compound	symmetry	system	method	remark	result
(100) Fr2RbNbTe4 surface	I-42m	d_slab = 18.4 Å	HSE	doubtful: the cells may differ in a second way, such as a distortion that only some of them made, so their differences needn't come from the stated change	average nearest-neighbor distance 3.071 angstrom; separation of the film's two opposite outermost atomic planes 17.52 angstrom
(110) L21 VNi2Al surface	-	d_slab = 4.1 Å	r²SCAN	-	average nearest-neighbor distance 2.338 angstrom; separation of the film's two opposite outermost atomic planes 2.292 angstrom; separation of the closest pair of atoms 2.307 angstrom
VRh8	-	slab model of the (100) surface, film thickness ~8 Å, {110}-oriented with respect to the parent cubic axes, Ir in place of the outermost Rh	GGA-PBEsol	-	average nearest-neighbor distance 2.567 angstrom; vertical distance between the top and bottom atoms 6.513 angstrom; substituent–host nearest-neighbor distance in the film 2.525 angstrom
(001) La4Y4Sc surface	I4/mmm	d_slab = 5.1 Å	r²SCAN	-	average nearest-neighbor distance 3.368 angstrom; separation of the film's two opposite outermost atomic planes 2.525 angstrom; separation of the closest pair of atoms 3.264 angstrom
(001) PdIn4 surface	P4/nbm	d_slab = 17.4 Å	GGA-PBEsol	-	average nearest-neighbor distance 2.753 angstrom; separation of the film's two opposite outermost atomic planes 14.43 angstrom; separation of the closest pair of atoms 2.723 angstrom
Ca4PtAu	-	(101) film, about 12 Å thick ({111} on the underlying cubic axes), with Y for the outermost Ca	GGA-PBEsol	-	average nearest-neighbor distance 2.932 angstrom; vertical distance between the top and bottom atoms 9.912 angstrom; substituent–host nearest-neighbor distance in the film 2.795 angstrom
2H-BaNiO3	P63/mmc	(11-20) surface, 11.2 Å film	HSE	-	average nearest-neighbor distance 2.009 angstrom; separation of the film's two opposite outermost atomic planes 10.58 angstrom; separation of the closest pair of atoms 1.808 angstrom
(110) TiTa2C2 surface	C2/c	d_slab = 8.8 Å	r²SCAN	-	average nearest-neighbor distance 2.086 angstrom; separation of the film's two opposite outermost atomic planes 7.521 angstrom; separation of the closest pair of atoms 2.047 angstrom
(10-10) Al surface	R-3m	d_slab = 10.7 Å	r²SCAN	-	average nearest-neighbor distance 2.781 angstrom; separation of the film's two opposite outermost atomic planes 9.668 angstrom; separation of the closest pair of atoms 2.715 angstrom
(11-20) Co3Ni2Ag surface	P-6m2	d_slab = 7.6 Å	GGA-PBEsol	-	average nearest-neighbor distance 2.392 angstrom; separation of the film's two opposite outermost atomic planes 7.296 angstrom; separation of the closest pair of atoms 2.329 angstrom
(100) Ag2InGaTe4 surface	I-42m	d_slab = 9.4 Å	HSE	-	average nearest-neighbor distance 2.735 angstrom; separation of the film's two opposite outermost atomic planes 9.161 angstrom; separation of the closest pair of atoms 2.654 angstrom
(11-20) SrRhO6At surface	P312	d_slab = 5.4 Å	HSE	-	average nearest-neighbor distance 1.930 angstrom; separation of the film's two opposite outermost atomic planes 4.281 angstrom; separation of the closest pair of atoms 1.760 angstrom
(11-20) ScHfN2 surface	R-3m	d_slab = 4.8 Å	r²SCAN	-	average nearest-neighbor distance 2.188 angstrom; separation of the film's two opposite outermost atomic planes 3.074 angstrom; separation of the closest pair of atoms 2.171 angstrom
Mo2Se3Te	P2/m	sheet, 1 layer	HSE06+D3	-	average nearest-neighbor distance 2.538 angstrom; vertical distance between the top and bottom atoms 3.519 angstrom; cell parameter a 3.320 angstrom; unit-cell edge length b 5.739 angstrom
(110) AlN surface	P42/mnm	d_slab = 13.1 Å	HSE	-	average nearest-neighbor distance 1.824 angstrom; separation of the film's two opposite outermost atomic planes 10.92 angstrom; separation of the closest pair of atoms 1.728 angstrom
(10-10) Mg3Y3CuSi2 surface	P-62m	d_slab = 12.4 Å	r²SCAN	-	average nearest-neighbor distance 2.799 angstrom; separation of the film's two opposite outermost atomic planes 11.23 angstrom; separation of the closest pair of atoms 2.682 angstrom
(10-10) NbIrCo surface	P63/mmc	d_slab = 10.9 Å	r²SCAN	-	average nearest-neighbor distance 2.429 angstrom; separation of the film's two opposite outermost atomic planes 9.522 angstrom; separation of the closest pair of atoms 2.253 angstrom
(001) Pd3AuZn surface	C2/c	d_slab = 9.0 Å	r²SCAN	-	average nearest-neighbor distance 2.698 angstrom; separation of the film's two opposite outermost atomic planes 7.052 angstrom; separation of the closest pair of atoms 2.651 angstrom
(110) TiTaNb2N4 surface	P4mm	d_slab = 6.5 Å	r²SCAN	-	average nearest-neighbor distance 2.085 angstrom; separation of the film's two opposite outermost atomic planes 4.614 angstrom; separation of the closest pair of atoms 1.990 angstrom
(001) Cr3Co surface	Cmcm	d_slab = 4.0 Å	GGA-PBEsol	doubtful	average nearest-neighbor distance 2.299 angstrom; separation of the film's two opposite outermost atomic planes 1.927 angstrom; separation of the closest pair of atoms 2.289 angstrom
(110) SnSTe surface	Imma	d_slab = 8.3 Å	GGA-PBEsol	-	average nearest-neighbor distance 2.625 angstrom; separation of the film's two opposite outermost atomic planes 6.148 angstrom; separation of the closest pair of atoms 2.484 angstrom
CsHg2GaSe4	-	slab model of the (001) surface, slab thickness of about 9 Å, indexed in the ordered cell, Hg atoms nearest the surface replaced with Cu	GGA-PBEsol	-	average nearest-neighbor distance 2.519 angstrom; vertical distance between the top and bottom atoms 7.170 angstrom; substituent–host nearest-neighbor distance in the film 2.247 angstrom
(100) CaRuGa2 surface	Pnma	d_slab = 3.7 Å	r²SCAN	-	average nearest-neighbor distance 2.551 angstrom; separation of the film's two opposite outermost atomic planes 2.853 angstrom; separation of the closest pair of atoms 2.390 angstrom
(100) Co2NiB surface	I-4	d_slab = 8.4 Å	r²SCAN	-	average nearest-neighbor distance 2.046 angstrom; separation of the film's two opposite outermost atomic planes 7.685 angstrom; separation of the closest pair of atoms 1.963 angstrom
In2CoNiSb2	R3m	(11-20) surface, 8.7 Å film	r²SCAN	-	average nearest-neighbor distance 2.599 angstrom; separation of the film's two opposite outermost atomic planes 6.786 angstrom; separation of the closest pair of atoms 2.522 angstrom
(100) Al5P4Sb surface	I-4	d_slab = 13.3 Å	HSE	-	average nearest-neighbor distance 2.371 angstrom; separation of the film's two opposite outermost atomic planes 12.37 angstrom; separation of the closest pair of atoms 2.293 angstrom
(110) MgLa2Al surface	P4/mmm	d_slab = 5.3 Å	r²SCAN	-	average nearest-neighbor distance 3.173 angstrom; separation of the film's two opposite outermost atomic planes 3.119 angstrom; separation of the closest pair of atoms 3.119 angstrom
(010) Ga2SSe2 surface	Cm	d_slab = 7.5 Å	HSE	-	average nearest-neighbor distance 2.288 angstrom; separation of the film's two opposite outermost atomic planes 7.510 angstrom; separation of the closest pair of atoms 2.187 angstrom
(001) RuPt2 surface	I4/mmm	d_slab = 11.7 Å	r²SCAN	-	average nearest-neighbor distance 2.671 angstrom; separation of the film's two opposite outermost atomic planes 9.543 angstrom; separation of the closest pair of atoms 2.650 angstrom
(11-20) La2SbSe surface	R-3m	d_slab = 11.1 Å	r²SCAN	-	average nearest-neighbor distance 3.055 angstrom; separation of the film's two opposite outermost atomic planes 9.316 angstrom; separation of the closest pair of atoms 2.957 angstrom
(001) Co5Ni2 surface	C2/m	d_slab = 5.4 Å	r²SCAN	-	average nearest-neighbor distance 2.350 angstrom; separation of the film's two opposite outermost atomic planes 4.351 angstrom; separation of the closest pair of atoms 2.304 angstrom
WSSe	Pnma	2D sheet, 3 layers thick	r²SCAN+D3(BJ)	-	average nearest-neighbor distance 2.443 angstrom; vertical distance between the top and bottom atoms 16.34 angstrom; mean interlayer distance 6.454 angstrom